Calculated properties

With optPBE-vdW, we obtain for monoclinic NbMo in No. 12 a volume per atom of 16.9 Å^3/atom.
With HSE06, we obtain for monoclinic OsS<sub>2</sub>Br<sub>12</sub> in No. 12 (under an applied pressure of 0.5 GPa) a highest spin magnetic moment among all atomic sites of 1.387 μ_B.
Calculations on rhombohedral CO<sub>2</sub> (carbon dioxide) in No. 166 with HSE06+D3 yield a m<sub>e</sub>* of 0.76 m₀.
Calculations on layered perovskite Sr<sub>2</sub>MoO<sub>4</sub> in No. 139 with PBEsol yield a volume per atom of 13.7 Å^3/atom.
Calculations on monoclinic Zn<sub>2</sub>In<sub>2</sub>As<sub>2</sub>SeS in No. 6 (applied [100]–[010] shear of +2.25%) with PBEsol yield a calculated minimum direct band gap of 0.154 eV.
With r²SCAN, we obtain for Pd2AgCu3 in P4/mmm a density of states N(E) averaged over approximately E<sub>F</sub> ± 0.4 eV of 0.286 states/eV per atom.
With PBEsol+D3(BJ), we obtain for monoclinic C<sub>10</sub>Cl<sub>8</sub> (octachloronaphthalene) in No. 14 (remark: doubtful: it includes the strain energy of another functional's geometry) an enthalpy of formation of -0.05 eV/atom.
With PBEsol, we obtain for tetragonal UIrGa<sub>5</sub> in No. 123 ([100] axis strained uniaxially by +1%) (remark: without LO-TO splitting) a maximum zone-center phonon frequency (no LO-TO splitting) of 249 cm-1.